Formula  Case  Method  Remark  Initial-state O 1s core-level binding energy shift relative to the O average in the defect-free film [eV]  Initial-state O 1s core-level binding energy shift relative to the same atom in the defect-free structure [eV]
amorphous InGaZnO4 of low density (5.24 g/cm³)  O atom (neighbours Ga at 1.85 Å (which has 4 O), Zn at 1.93 Å (4 O), In at 2.17 Å (6 O); 3.27 Å from the defect) at an O vacancy (charge 0; the missing O was bonded to 1 Ga and 2 Zn; nearest metals Ga at 1.6 Å, Zn at 1.7 Å, Zn at 2.1 Å, Zn at 2.9 Å and Ga at 3.0 Å)  r²SCAN  not checked against measurements; a learned potential made the glass; includes a lasting rearrangement of the glass; with the core hole its sign may differ  -0.07  0.39